DFT results

S substituting for Br in Fr2LaAgBr6 in Fm-3m (1 in 18) was studied in GGA-PBEsol (remark: doubtful: the cell isn't fully relaxed), where its total magnetic moment per cell equals 0.805 μ_B and its largest local spin magnetic moment μ_spin equals 0.206 μ_B.

Lu substituting for Mo in scheelite-type CaMoO4 in I41/a (1 in 8) was studied in OFR2, where its total magnetic moment per cell equals 2.998 μ_B and its largest local spin magnetic moment μ_spin equals 0.480 μ_B.

Within GGA-PBEsol, the point defect Cr_Si in zinc silicate phase II (1 in 4) is found to have a total magnetic moment per cell of 2 μ_B and a largest local spin magnetic moment μ_spin of 1.544 μ_B.

Within PBEsol+SOC, a neutral S vacancy (site 1 of 3) in BeLa3CrS7 in P63 (24-atom cell) (remark: not the ground state) is found to have a total magnetic moment per cell of 7.989 μ_B, a largest local spin magnetic moment μ_spin of 3.420 μ_B and a maximum absolute m_orb over all atomic sites of 0.010 μ_B.

Within GGA-PBEsol, vanadium on the Si site in thortveitite-type yttrium pyrosilicate (1 in 6) is found to have a total magnetic moment per cell of 1 μ_B and a largest local spin magnetic moment μ_spin of 0.737 μ_B.

The neutral point defect V_P (site 4 of 4) in In6P4AsSb in C2 (36-atom cell) was studied in SCAN+rVV10 (remark: doubtful: the moment doesn't fit the electron count, so bands are partly filled on this k-mesh), where its total magnetic moment per cell equals 0.788 μ_B and its largest local spin magnetic moment μ_spin equals 0.066 μ_B.

Within r2SCAN+D3(BJ), the neutral point defect V_As (site 2 of 2) in GaAl4P2As3 in I-4m2 (50-atom cell) is found to have a total magnetic moment per cell of 1 μ_B and a largest local spin magnetic moment μ_spin of 0.070 μ_B.

The neutral point defect H_i in WMo2VTe8 in P-6m2 (36-atom cell) was studied in r²SCAN, where its total magnetic moment per cell equals 2 μ_B and its largest local spin magnetic moment μ_spin equals 0.701 μ_B.